Simulation summary

According to r²SCAN on HSE06 geometries, the S–Ti complex (SO–TiHf) in monoclinic HfO<sub>2</sub> (P2<sub>1</sub>/c) (charge +1, spin 1/2, on the O site with 3 Hf at a mean 2.08 Å, about C1 symmetry, nucleus: Ti with 6 O at 1.87 to 2.45 Å and 1 S at 2.32 Å, part of the defect, 2.32 Å from the atom with the most spin) (remark: this charge is never the stable one) has a local spin population from Voronoi analysis of 0.011 electrons.